1. Li5Hg3 (space group P63/mcm): a learned potential, harmonic, on a structure that the potential relaxed and DFT didn't lowest zone-center optical phonon frequency (MLIP, imaginary shown as negative) 33 1/cm, highest zone-centre mode wavenumber from an ML force field neglecting LO/TO splitting 450 1/cm, lowest vibrational wavenumber among modes that double the unit cell (machine-learned force field, negative when imaginary) 22 1/cm, frequency of the most unstable phonon mode with a machine-learned interatomic potential (negative, or 0 if all modes are stable) 0 1/cm, maximum phonon frequency (machine-learning potential) 450 1/cm, ⟨ω_ph⟩ (ML potential) 192 1/cm
2. Ac₂IrTl₄In₄ (space group P4/mmm): r²SCAN ρ 10.31 g/cc, formation energy ΔE_cp relative to the most competing phases 134 meV/atom, cohesive energy E_c 3.20 eV per atom, density of states at the Fermi energy 0.62 per eV per atom